Simulation summary

r²SCAN predicts that Cr2Ni3AuPd2 in Fmmm has a formation energy of 0.03 eV per atom.

PET-OMat-S (machine-learned potential) gives ZrSnSe2Te2 in P3m1 (remark: doubtful: it includes the strain energy of another functional's geometry) a formation energy of -0.65 eV per atom.

LDA gives BeCu<sub>2</sub>SiS<sub>4</sub> in I-42m, no. 121 a formation energy of -0.72 eV per atom.

OFR2 predicts that Ti<sub>6</sub>ZnSi in P-6m2, no. 187 (remark: doubtful: it includes the strain energy of another functional's geometry) has a formation energy of -0.30 eV per atom.

HSE06+D3(BJ) predicts that trigonal Re2SSeTe2 in No. 156 has a formation energy of -0.04 eV per atom.

r²SCAN gives BaPdZn2 in R-3m a formation energy of -0.46 eV per atom.

r²SCAN+rVV10 predicts that Be<sub>4</sub>TeS<sub>3</sub> in Pm, no. 6 has a formation energy of -0.91 eV per atom.

MS2 gives MgZr<sub>3</sub>O in Pm-3m, no. 221 (remark: doubtful: it includes the strain energy of another functional's geometry) a formation energy of -1.08 eV per atom.